Calculations on an interstitial Mg atom in amorphous hydrogenated silicon carbonitride, a-SiCN:H, containing 39 at.% H (net charge +2, Fermi energy at midgap, cell average over ground-state sites) with r²SCAN+rVV10 on r²SCAN geometries (remark: not checked against measurements; the glass is a bond-switching model; the glass settled further in some cells) yield a dissolution energy relative to bulk Mg of 1.38 eV and a solution energy relative to a free Mg atom of -0.43 eV.

With rev-vdW-DF2 on r²SCAN+rVV10 geometries, we obtain for one CO molecule in PSG with a 1:8 P:Si atomic ratio (modeled as Si32P4O74) (deepest energy well in a single cell, centered 2.93 Å from the closest atom of the undisturbed matrix, with a closest contact of 2.82 Å between C and O) (remark: not checked against measurements; the glass is a bond-switching model) an incorporation energy relative to the isolated gas species (negative if bound) of -0.25 eV.

With DD-PBE0 on r²SCAN geometries, we obtain for an extra Ru atom in phosphosilicate glass with one P to eight Si (charge +2, Fermi level at mid-gap, mean over cells' lowest sites) (remark: not checked against measurements; the glass is a bond-switching model) a solution energy relative to a free Ru atom of -1.62 eV.

With r2SCAN meta-GGA, we obtain for interstitial Cl in Mo3Al in Pm-3n (most stable site, Cl next to 3 Mo and 2 Al, Cl taken from Cl2 gas) (remark: not checked against measurements) a solution energy without ZPE correction of 6.41 eV and a heat of solution with zero-point correction of 6.46 eV.

With optB86b-vdW on r²SCAN geometries, we obtain for a molybdenum atom occupying an aluminum lattice site in AlRu in Pm-3m (element-rich limits at μ_i = μ_i(pure element) or where a vacancy formation energy reaches zero, other compounds neglected) (remark: not checked against measurements) a Mo impurity formation energy in the Ru-rich limit, referenced to bulk Mo of -0.61 eV and a Mo impurity formation energy in the Al-rich limit, referenced to bulk Mo of 0.65 eV.

With DD-PBE0 on r²SCAN geometries, we obtain for a single Ca atom inserted into an amorphous SiN:H network with 20 at.% H (net charge +2, Fermi energy at midgap, cell average over ground-state sites) (remark: not checked against measurements; the glass is a bond-switching model; the guest binds to a flaw of the glass in some cells) a solution energy relative to a free Ca atom of -3.52 eV.

Calculations on a single interstitial Be atom in a-Ta36Si14N50 (inserted into the largest voids, then relaxed, average over sites) with RPBE on r²SCAN geometries (remark: not checked against measurements; a learned potential made the glass; the glass settled further at some sites) yield a dissolution energy relative to bulk Be of -0.37 eV.

Calculations on an extra Cu atom in organosilicate glass (SiCOH) with CH2 as a quarter of its bridges (charge +2, Fermi level at mid-gap, mean over cells' lowest sites) with r2SCAN meta-GGA (remark: not checked against measurements; the glass is a bond-switching model; an electronic state is unsure) yield a dissolution energy relative to bulk Cu of 6.05 eV and a solution energy relative to a free Cu atom of 2.15 eV.

With PBEsol on rescaled r²SCAN geometries, we obtain for hydrogen trapped by the phosphorus vacancy in MoP in P-6m2 (H neighboring 3 Mo and 1 P, vacancy creation included, reference states: H2(g) for added H, elemental phosphorus for removed P) (remark: not checked against measurements) a solution energy without ZPE correction of 2.72 eV and a solution energy E_sol with r²SCAN ZPE of 2.72 eV.

With rev-vdW-DF2 on r²SCAN+rVV10 geometries, we obtain for one triplet O2 molecule in a-SiO2 (normal density, bond-switching model) (lowest-energy site in one cell, centered 3.02 Å from the nearest atom of the pristine glass, shortest O–O contact 3.02 Å) (remark: not checked against measurements; the glass is a bond-switching model; the search can miss sites where the gas takes an electron or reacts) an incorporation energy relative to the isolated gas species (negative if bound) of -0.24 eV.

Calculations on a silicon atom occupying a carbon lattice site in CW in P-6m2 (element-rich limits at μ_i = μ_i(pure element) or where a vacancy formation energy reaches zero, other compounds neglected) with PBEsol on r²SCAN geometries (remark: not checked against measurements) yield a Si impurity formation energy in the W-rich limit, referenced to bulk Si of 2.96 eV and a Si impurity formation energy in the C-rich limit, referenced to bulk Si of 3.45 eV.

Calculations on Ti on Rh's site in Rh in Fm-3m with PBEsol on r²SCAN geometries (remark: not checked against measurements) yield a dissolution energy of Ti, referenced to bulk Ti of -2.40 eV.

Calculations on a single interstitial Cu atom in a-Nb2O5 (net charge +2, Fermi energy at midgap, cell average over ground-state sites) with HSE06 on r²SCAN geometries (remark: not checked against measurements; a learned potential made the glass; the glass settled further in some cells) yield a solution energy relative to a free Cu atom of -4.21 eV.

Calculations on an extra Sn atom in amorphous W2C (relaxed from the largest voids, mean over sites) with RPBE on r²SCAN geometries (remark: not checked against measurements; a learned potential made the glass) yield a dissolution energy relative to bulk Sn of 2.39 eV.

With r²SCAN+rVV10 on rescaled r²SCAN geometries, we obtain for an oxygen interstitial defect in Si2Ti in Cmcm (most favorable position, O surrounded by 2 Si and 2 Ti atoms, with respect to O in gaseous O2) (remark: not checked against measurements) a solution energy without ZPE correction of -0.76 eV and a solution energy E_sol with r²SCAN ZPE of -0.71 eV.

Calculations on interstitial N in Ru2Al3 in I4/mmm (most stable site, N next to 2 Al and 4 Ru, N taken from NH3 with release of H2) with PBEsol on rescaled r²SCAN geometries (remark: not checked against measurements) yield a solution energy without ZPE correction of 1.47 eV and a solution energy E_sol with r²SCAN ZPE of 1.07 eV.